| crystal | case | functional | remark | result |
|---|---|---|---|---|
| dissociation of adsorbed MoOCl₄ into adsorbed MoOCl₃ and Cl on Cl-precovered Mo(321) (7.2 Cl atoms per nm²) | A = 1.11 nm² | harmonic transition-state theory on RPBE//rev-vdW-DF2 | the saddle has no imaginary mode on a rigid slab; the layer rearranges into a higher form than its reference, and a lower one may exist; any barrier to entering the layer is left out; may be too fast, as any rise to the separated fragments isn't counted | log10 of the reactive sticking coefficient at 300 °C, neglecting site blocking by the layer -12.8 |
| reaction Ir(acac)(CO)2* → Ir(acac)(CO)* + CO* on Ir(211) precovered with 7.7 CO per nm² | 1.82 nm² cell, acac: acetylacetonate | harmonic transition-state theory on r²SCAN+rVV10//rev-vdW-DF2 | the same calculation in rev-vdW-DF2 missed its lab check on clean surfaces' barriers; may be too fast, as any rise to the separated fragments isn't counted | log10 of the reactive sticking coefficient at 300 °C, neglecting site blocking by the layer 0.0 |
| RhCl(PF3)2* → RhCl(PF3)* + PF3* on Rh(211) precovered with 5.6 Cl atoms/nm² | periodic surface cell of 1.78 square nanometres | harmonic transition-state theory on optB88-vdW//rev-vdW-DF2 | the same calculation in rev-vdW-DF2 missed its lab check on clean surfaces' barriers; may be too fast, as any rise to the separated fragments isn't counted | log10 of the reactive sticking coefficient at 300 °C, neglecting site blocking by the layer 0.0 |
| reaction Ti(CH3)Cl3* → TiCl3* + CH3* on Si-terminated C54-TiSi2(111) precovered with 8.8 CH3 per nm² | A = 1.36 nm² | harmonic transition-state theory on optB88-vdW//rev-vdW-DF2 | the same calculation in rev-vdW-DF2 missed its lab check on clean surfaces' barriers; the surface itself rearranges; the layer rearranges into a higher form than its reference, and a lower one may exist; may include a further rebuilding of the surface; only an estimate, as no saddle converged; may be too fast, as any rise to the separated fragments isn't counted | log10 of the reactive sticking coefficient at 300 °C, neglecting site blocking by the layer -21.9 |
| reaction AlH3(N(CH3)3)* → AlH3* + N(CH3)3* on Al/Rh-terminated RhAl(110) precovered with 5.9 Cl per nm² | A = 1.01 nm² | harmonic transition-state theory on r²SCAN+rVV10//rev-vdW-DF2 | the same calculation in rev-vdW-DF2 missed its lab check on clean surfaces' barriers; the barrier may be too high, as the path starts above the reactants' lowest state; only an estimate, as no saddle converged; may be too fast, as any rise to the separated fragments isn't counted | log10 of the reactive sticking coefficient at 300 °C, neglecting site blocking by the layer 0.0 |
| Al(CH₃)₂Cl* → Al(CH₃)₂* + Cl* on NiAl(110), Al/Ni termination, 2.4 OCH(CH3)CH2NMe2 per nm² precoverage | 1.64 nm² cell, dmap: 1-dimethylamino-2-propoxide | harmonic transition-state theory on RPBE//rev-vdW-DF2 | the layer has a lower arrangement that the search missed; any barrier to entering the layer is left out; may be too fast, as any rise to the separated fragments isn't counted | log10 of the reactive sticking coefficient at 300 °C, neglecting site blocking by the layer -8.8 |
| reaction chd* → cyclo[CH2CHCHCHCHCH]* + H* on Ru(0001) precovered with 1.9 (Cp) per nm² | 1.59 nm² cell, chd: 1,3-cyclohexadiene | harmonic transition-state theory on RPBE//rev-vdW-DF2 | any barrier to entering the layer is left out; may be too fast, as any rise to the separated fragments isn't counted | log10 of the reactive sticking coefficient at 300 °C, neglecting site blocking by the layer -5.2 |
| reaction Pt(CH3)3(Cp)* → Pt(cyclo[CCHCHCHCH])(CH3)3* + H* on Si-terminated PtSi(011) (axes b < a < c) precovered with 2.5 H per nm² | A = 1.58 nm² | harmonic transition-state theory on RPBE//rev-vdW-DF2 | any barrier to entering the layer is left out; may be too fast, as any rise to the separated fragments isn't counted | log10 of the reactive sticking coefficient at 300 °C, neglecting site blocking by the layer -14.4 |
| I2* → 2 I* on Ni/Si-terminated NiSi(111) with 13.0 O atoms per nm² preadsorbed | A = 1.16 nm² | harmonic transition-state theory on optB88-vdW//rev-vdW-DF2 | the same calculation in rev-vdW-DF2 missed its lab check on clean surfaces' barriers; the layer has a lower arrangement that the search missed; the surface itself rearranges; counts from the reactant's rearranged layer; the top may be too high, as its layer is in a higher form than the reactant's; may include a further rebuilding of the surface; any barrier to entering the layer is left out; only an estimate, as no saddle converged | log10 of the reactive sticking coefficient at 300 °C, neglecting site blocking by the layer -0.2 |
| RuH₂(PF₃)₄* → RuH₂(PF₃)₃* + PF₃* on Al-terminated RuAl(100) with 4.3 C₂H₅ nm⁻² preadsorbed | A = 1.61 nm² | harmonic transition-state theory on rev-vdW-DF2 | this method missed its lab check on clean surfaces' barriers; the barrier may be too high, as the path starts above the reactants' lowest state; may be too fast, as any rise to the separated fragments isn't counted | log10 of the reactive sticking coefficient at 300 °C, neglecting site blocking by the layer -14.3 |
| the reaction Co(tmeda)Cl2* → CoCl2* + tmeda* on Si-terminated CoSi2(111) precovered with 5.4 CH3 per nm² | 1.49 nm² cell, tmeda: tetramethylethylenediamine | harmonic transition-state theory on r²SCAN+rVV10//rev-vdW-DF2 | the same calculation in rev-vdW-DF2 missed its lab check on clean surfaces' barriers; the surface itself rearranges; any barrier to entering the layer is left out; DFT didn't follow the whole path; may be too fast, as any rise to the separated fragments isn't counted | log10 of the reactive sticking coefficient at 300 °C, neglecting site blocking by the layer 0.0 |
| the reaction TaI5* → TaI4* + I* on Si-terminated TaSi2(10-12) precovered with 6.5 I per nm² | 1.53 nm² cell | harmonic transition-state theory on rev-vdW-DF2 | this method missed its lab check on clean surfaces' barriers; the surface itself rearranges; the search may have missed a lower arrangement of the layer; the barrier may be too low, as DFT didn't follow the whole path; may be too fast, as any rise to the separated fragments isn't counted | log10 of the reactive sticking coefficient at 300 °C, neglecting site blocking by the layer -9.7 |
| reaction IrF6* → IrF5* + F* on Si-terminated IrSi(011) (axes b < a < c) precovered with 7.6 CH3 per nm² | A = 1.57 nm² | harmonic transition-state theory on rev-vdW-DF2 | this method missed its lab check on clean surfaces' barriers; the layer rearranges into a higher form than its reference, and a lower one may exist; any barrier to entering the layer is left out; may be too fast, as any rise to the separated fragments isn't counted | log10 of the reactive sticking coefficient at 300 °C, neglecting site blocking by the layer 0.0 |
| SiH₃CH₃(ads) → SiH₂CH₃(ads) + H(ads) on WSi₂(112) (tetragonal, Si termination, W precoverage 18.5 nm⁻²) | A = 1.24 nm² | harmonic transition-state theory on optB88-vdW//rev-vdW-DF2 | the same calculation in rev-vdW-DF2 missed its lab check on clean surfaces' barriers; the barrier may be far too high, as the path may not begin at the reactant's lowest pose; the layer is metastable; the barrier may be far too high, as the top wasn't joined to the reactant; no saddle, as the path falls straight to the products | log10 of the reaction probability per gas-surface collision at 300 °C 0.0 |
| the reaction SiH2Cl2* → SiHCl2* + H* on Ru/Si-terminated CsCl-type RuSi(110) precovered with 7.2 Cl per nm² | 0.97 nm² cell | harmonic transition-state theory on rev-vdW-DF2 | this method missed its lab check on clean surfaces' barriers; the surface itself rearranges | log10 of the reactive sticking coefficient at 300 °C, neglecting site blocking by the layer -2.3 |
| reaction ScCp2Cl* → Sc(cyclo[CCHCHCHCH])CpCl* + H* on Al/Sc-terminated Al3Sc(111) precovered with 6.9 Cl per nm² | A = 2.03 nm² | harmonic transition-state theory on RPBE//rev-vdW-DF2 | any barrier to entering the layer is left out; may be too fast, as any rise to the separated fragments isn't counted | log10 of the reactive sticking coefficient at 300 °C, neglecting site blocking by the layer -27.1 |
| decomposition of SiH₃N(CH₃)₂* to SiH₂N(CH₃)₂* + H* on Co/Si-terminated CoSi(100) preloaded with 1.9 (Cp)/nm² | A = 1.56 nm² | harmonic transition-state theory on RPBE//rev-vdW-DF2 | may be too fast, as any rise to the separated fragments isn't counted | log10 of the reactive sticking coefficient at 300 °C, neglecting site blocking by the layer -2.2 |
| reaction Ti(CH3)Cl3* → Ti(CH2)Cl3* + H* on Al-terminated γ-TiAl(110) precovered with 8.8 CH3 per nm² | A = 1.37 nm² | harmonic transition-state theory on RPBE//rev-vdW-DF2 | the layer has a lower arrangement that the search missed; the surface itself rearranges; the search may have missed a lower arrangement of the layer; may include a further rebuilding of the surface; the layer is metastable; any barrier to entering the layer is left out; only an estimate, as no saddle converged; may be too fast, as any rise to the separated fragments isn't counted | log10 of the reactive sticking coefficient at 300 °C, neglecting site blocking by the layer -33.4 |
| reaction Al(CH3CH(CH2)CH3)3* → Al(CH3CH(CH2)CH3)2* + CH3CH(CH2)CH3* on Al-terminated θ-CuAl2(001) precovered with 1.6 dmap per nm² | 1.83 nm² cell, dmap: 1-dimethylamino-2-propoxide | harmonic transition-state theory on rev-vdW-DF2 | this method missed its lab check on clean surfaces' barriers; the surface itself rearranges; the layer rearranges into a higher form than its reference, and a lower one may exist; may be too fast, as any rise to the separated fragments isn't counted | log10 of the reactive sticking coefficient at 300 °C, neglecting site blocking by the layer -2.9 |
| the reaction Si3H8* → SiH3SiH2SiH2* + H* on Si-terminated MnP-type RhSi(011) (axes b < a < c) precovered with 4.4 PF3 per nm² | 1.58 nm² cell | harmonic transition-state theory on optB88-vdW//rev-vdW-DF2 | the same calculation in rev-vdW-DF2 missed its lab check on clean surfaces' barriers; the saddle has no imaginary mode on a rigid slab; any barrier to entering the layer is left out | log10 of the reactive sticking coefficient at 300 °C, neglecting site blocking by the layer -2.6 |